First-principles data

Q: What does r2SCAN+rVV10 give for one H2O molecule in H-free amorphous silicon oxycarbide with 9 at.% C (Si42C10O64 model) (in the ring of 7 Si, 2 C and 5 O forming one cell's limiting constriction, whose centre lies 1.54 Å from the nearest atom of the undistorted network, shortest contact 1.69 Å for H···O) (remark: the glass is a bond-switching model; for the intact gas, which may also react with the glass)?
A: The jump distance is 3.3 Å, the max. net displacement of a matrix atom in the diffusion jump is 1.0 Å, the single-hop migration barrier from the shallower site (coarser settings) is 0.43 eV and the energy barrier for that single jump from its lower-energy side at coarser settings is 1.26 eV.

Q: What does r2SCAN+rVV10 give for an m-HfO2 (011) slab in vacuum (P21/c, 8 cation layers) (surface peroxide formed by adding 3 O to each face of the 37 Å² cell) (remark: not checked against measurements)?
A: The in-plane surface stress τ in the direction of the 5.09 Å cell vector (positive in tension) is -1.72 N/m, the surface stress perpendicular to the 5.09 Å cell edge (tensile positive) is 1.18 N/m and the magnitude of the surface stress fxy (x along the 5.09 Å cell edge) is 0.72 N/m.

Task: estimate the harmonic transition-state theory on optB88-vdW//rev-vdW-DF2 result for the reaction Si3H8* → SiH3SiH2SiH2* + H* on Si-terminated NiSi2(111) (remark: the same calculation in rev-vdW-DF2 missed its lab check on barriers).
Answer: log10 of the forward rate coefficient in s⁻¹ at 200 °C 4.0, log10 of the forward rate coefficient in s⁻¹ at 300 °C 5.4, log10 of the forward rate coefficient in s⁻¹ at 400 °C 6.4, log10 of the backward rate constant in site⁻¹ s⁻¹ at 300 °C and unit coverages 0.0 and log10 of the reaction probability per gas-surface collision at 300 °C -5.9

Task: estimate the transition-state theory on ωB97M(2)//PBE0-D3(BJ) result for the gas-phase reaction Ti(NEtMe)4 + H2S → Ti(NEtMe)3(SH) + HNEtMe (remark: not checked against measurements; a lower saddle may have been missed; the barrier from the reactants' complex may be much higher).
Answer: log10 of the pseudo-first-order rate constant in s⁻¹ at 100 Pa of co-reactant and 200 °C 0.4, log10 of the pseudo-first-order rate constant in s⁻¹ at 100 Pa of co-reactant and 300 °C 0.6 and log10 of the pseudo-first-order rate constant in s⁻¹ at 100 Pa of co-reactant and 400 °C 0.8

Task: estimate the CCSD(T)//ωB97X-D3(BJ) result for gaseous FeH2(CO) (name: carbonyldihydridoiron) (remark: not checked against measurements; a ground state's spin is unsure; spin-contaminated).
Answer: adiabatic electron affinity EA_ad 1.79 eV

Q: What does r2SCAN+rVV10 give for TiCl4 on unpassivated, bare Pd(111) (adsorbed as the whole molecule, 0.95 per square nanometre)?
A: The E_def,surf is 0.15 eV, the adsorbate distortion energy is 3.11 eV, the interaction energy (E_int) of the distorted fragments, adsorbate and surface is -5.49 eV, the nonlocal correlation contribution to the adsorption energy (dispersion) is -0.79 eV, the change in vibrational zero-point energy (ZPE) due to adsorption is 0.00 eV and the maximum harmonic frequency of the adsorbate is 326 1/cm.

Task: estimate the r2SCAN on r2SCAN+rVV10 geometries result for a C atom (in C4H13N2Zr; bonded to 3 H and N; C-N 1.44 Å) of the adsorbed product of the step O-Zr(NMe2)3* → O-ZrH(NMe2)2* + MeN=CH2 (earlier: Zr(NMe2)4 binds at O-H and loses NMe2 as HNMe2) on SiO2(101) (α-cristobalite, single SiOH: 4.9 nm⁻²) (coverage = 0.61/nm2) (remark: the product may have lower forms).
Answer: ground-state q_Bader(C) 0.33 e, net Bader charge of the core-ionized carbon atom, core-hole charge included -0.78 e and adsorbate's uptake of Bader electrons in response to core ionisation (overstates the charge transfer) 0.11

Q: What does r²SCAN give for an O atom (bonded to 1 In and 3 Zn at 1.95 to 2.05 Å) in amorphous In-Zn-O with In:Zn = 1:3 (quenched, defect-free, sample ID 2) (remark: such values missed their lab check; a learned potential made the glass)?
A: The ¹⁷O quadrupolar coupling constant C_Q is -1.63 MHz and the asymmetry parameter of the nuclear quadrupole interaction is 0.57.